Computed values

| formula | symmetry | case | theory | remark | surface energy [J/m²] |
|---|---|---|---|---|---|
| TaNbWSi6 | Fmm2 | (100) facet, film 9.2 angstroms in thickness | BEEF-vdW | doubtful: it includes the strain energy of another functional's geometry | 2.27 |
| MgCu5 | C2/m | (100) facet, film 11.6 angstroms in thickness | WC | doubtful: it includes the strain energy of another functional's geometry | 2.13 |
| MgPd2As | Pnma | (001) facet, film 14.0 angstroms in thickness | r2SCAN | - | 1.00 |
| Zr2PtNi2 | P4/mbm | (100) surface, 3.4 Å film | r2SCAN | - | 2.17 |